Calculated properties

Within r2SCAN+U, the (021) facet of FeSn2SbO8 (P2) is found to have a surface energy σ of 1.49 J/m^2. The (010) facet of BeGaAsTe (Pmn2_1) was studied in r2SCAN+rVV10, where its surface energy σ equals 0.53 J/m^2. The (10-1) facet of YSb3Se6 (P2_1/m) was studied in r²SCAN, where its surface energy σ equals 0.12 J/m^2. The (100) facet of NaAuS (C2/m) was studied in r²SCAN, where its surface energy σ equals 0.27 J/m^2. Within r²SCAN, the (10-11) facet of Sc2InP (P6_3/mmc) is found to have a surface energy σ of 1.03 J/m^2. The (010) facet of WMoSe2S2 (Pm) was studied in r2SCAN+rVV10, where its surface energy σ equals 1.66 J/m^2. Within r²SCAN, the (100) surface of MgZrN2 (I41/amd) is found to have a surface energy σ of 1.31 J/m^2. Within r²SCAN, the (01-15) facet of MgAl2SiO6 (R3) is found to have a surface energy σ of 1.80 J/m^2. Within r²SCAN, the (12-35) surface of Na6LiSc14As7S14 (R-3) (remark: may be polar) is found to have a surface energy σ of 0.71 J/m^2. Within r²SCAN, the (321) facet of Mg3Pt3Ge4 (Im-3m) is found to have a surface energy σ of 1.06 J/m^2. The (103) facet of stannite Cu2ZnSiTe4 (I-42m) was studied in r²SCAN, where its surface energy σ equals 0.44 J/m^2. Within r²SCAN, the (211) facet of Tl4Al3Ge3O12F (P-43n) (remark: may be polar) is found to have a surface energy σ of 0.96 J/m^2.